formula & symmetry & case & method & remark & result \\
\hline
HfC & Fm-3m, cubic & migration of the F interstitial, in its equilibrium configuration F kicks out a host C atom and occupies its site & RPBE on rescaled r2SCAN geometries & not checked against measurements; reaching this path from the most stable site may cost more & migration barrier for 3D diffusion without ZPE correction 2.77 eV; energy barrier to diffusion in 3D with zero-point vibrational energy from r2SCAN 2.79 eV \\
wet-chemical step in which aqueous OH⁻ breaks the Si-Cl bond on post-halogen-etch silicon (modeled as the cluster Si(SiH3)3-Cl) & - & 2 extra explicit H2O, [etchant] = 1 M, direct route, no adduct & ωB97M-V/C-PCM//B3LYP-D4 & this method missed its lab check; the change with temperature is unreliable; rough, as its top isn't a saddle & log10(k_Eyring/s⁻¹) per bond at 80 °C with 1 mol/L etchant 6.6 \\
AuAl2 & Fm-3m, cubic & freestanding 1.73 nm thick membrane with (111) surface orientation, made, 15 atomic planes, Al termination top and bottom, bulk-truncated d_12(Al–Au) = 0.87 Å, 300 K, I ∥ [1-21] & PBEsol + non-self-consistent spin-orbit coupling on rescaled r2SCAN geometries & not checked against measurements & G_ball/W 11.8 G₀/nm; area-normalized ballistic conductance 0.528 ×10¹⁵ S/m²; ballistic conductance per unit area relative to bulk 0.764; conductivity ratio σ/σ_bulk assuming equal, constant relaxation times 0.622 \\
amorphous In-Ga-Zn oxide (In:Ga:Zn = 3:2:1) & - & O atom (neighbours Ga at 1.82 Å (which has 4 O), Ga at 1.88 Å (5 O), In at 2.10 Å (6 O); 3.42 Å from the defect) at an O vacancy holding two H (charge 0; as two H on metals; the missing O was bonded to 3 In and 1 Ga; nearest metals In at 2.1 Å, Ga at 2.2 Å, In at 2.4 Å, In at 2.4 Å and Ga at 3.7 Å) & LAK ΔSCF on r2SCAN geometries & not checked against measurements; a learned potential made the glass & ΔE_B(O 1s) with respect to the pristine-film O average -0.91 eV \\
gas-phase dissociative electron attachment e⁻ + AsMe2(tBu) → AsMe2 + tBu⁻ & - & - & ωB97M-V//ωB97X-D3(BJ) & not checked against measurements & thermochemical reaction threshold ΔE(0 K) 2.57 eV \\
free-standing (001) slab of monoclinic (P21/c) Hf0.5Zr0.5O2 with 6 cation layers & - & Hf/Zr planar ordering, 2×1 surface supercell, bare, 2 Sm_Hf and 1 V_O per 53 Å² cell, dopants in the second cation layer at the face that was at the lower vacuum level before doping & r2SCAN+rVV10 & not checked against measurements & Sm substitution energy, bixbyite-structure Sm2O3 consumed and monoclinic HfO2 produced 0.503 eV per Sm; vacuum-level step of the doped film minus that of the undoped film (each as the originally higher-level face minus the other) 0.69 eV \\
non-crystalline In–Ga–Zn oxide with [In]:[Ga]:[Zn] = 5:1:3 & - & Zn atom (bonded to 5 O at 1.98 to 2.10 Å), quenched, defect-free, sample ID 6 & DFT-r2SCAN & such values missed their lab check; a learned potential made the glass; the sign means little, as η is near 1 & electric quadrupole interaction constant C_Q(⁶⁷Zn) -12.1 MHz; EFG tensor asymmetry 0.96 \\
TaN & P-6m2 & Be migration by the vacancy mechanism, on N's site, paired with a vacancy of N & optB86b-vdW on r2SCAN geometries & the same calculation in r2SCAN missed its lab check; may not be converged with the cell's size & extrinsic diffusion activation energy (fixed vacancy concentration) 2.77 eV \\